Calculated properties

## In6TaVO8 [Pmm2], +0.8% biaxial strain in the (001) plane
HSE06 results
computed band gap: 1.95 eV

## spinel Ge2SiN4, -2.25% equibiaxial strain in (001)
HSE06@PBE results
computed band gap: 2.78 eV

## C7H4BrNO [No. 4]
DD-r2SCANH results
computed band gap: 5.10 eV

## Cs2BaCd2S4 [No. 12]
PBEsol+D3(BJ) results
computed band gap: 1.74 eV